Computed values

HISS run on tetragonal Cu2Al(001) surface (I41/amd), thickness t = 5.6 Å finished: work function Φ = 4.39 eV
r2SCAN+rVV10 run on tetragonal Ta8Cr(110) surface (I4/mmm), thickness t = 13.8 Å finished: work function Φ = 4.96 eV